- TaSi4C5 (R3m): PET-OMat-S (machine-learned potential) single-crystal elastic constant C44 63.58 GPa